ordered Sn$_{0.5}$Ge$_{0.5}$Sb$_{2}$Te$_{4}$ (C2/m, #12); rev-vdW-DF2 (remark: doubtful: the gap is so narrow that the bands may be crossed or inverted); theoretical band gap E$_{g}$: 0.12 eV
2H-AlN, neutral missing N atom, 36-atom cell; HSEsol; theoretical largest E$_{g}$ near the Fermi energy: 3.690 eV; theoretical E$_{LUMO}$ − E$_{HOMO}$: 0.000 eV [experiment: undoped AlN (2H, P63mc): band gap 6.2 eV (300 K)]
PtSn$_{4}$ intermetallic (Ccce, #68), (001) surface plane, 9.6 Å film; DFT (PBE); DOS within ~0.2 eV of E$_{F}$: 0.542 states/eV per atom
yttrium ruthenium silicide YRu$_{2}$Si$_{2}$ (I4/mmm, #139), neutral missing Ru atom, 25-atom cell, from the pure elements; DFT (PBEsol); ΔE$_{f}$: 2.50 eV